Simulation summary

Q: What does r2SCAN with HSE06 band edges give for a magnesium-for-copper substitution (MgCu) in copper gold indium sulfide CuAuIn2S4 [Fmm2, no. 42] (in the growth that favours it most)?
A: The formation energy (charge +1, Fermi level at VBM) is -0.47 eV and the formation energy (charge 0, Fermi level at VBM) is 1.26 eV.

Q: What does r2SCAN+rVV10 give for C4H14F2N2O10P2U2(10-2) [P-1, no. 2] (top layer OF, then 2 H, from the bulk band edges)?
A: The EA is 4.49 eV.

Q: What does HSE06 give for C14H14Cl2N4Pb(001) [P2/c, no. 13] (top layer H, then C, NH, C (out of CCl), 2 H, CH, C, H, C, H, CN, C, C, CN, H, C, H, C, CH, 2 H, CCl, NH, C, H, Pb, H, C, NH, CCl and 2 H, from the bulk band edges)?
A: The valence band maximum below the vacuum level is 6.39 eV.

Q: What does r2SCAN give for the (100) surface of A15 Zr3Au [Pm-3n] (ending in Zr over Zr2Au and, on the other side, ending in Zr2Au over Zr)?
A: The γ_avg is 1.87 J/m^2 and the isotropic part of the mean tensile surface stress is 1.9 N/m.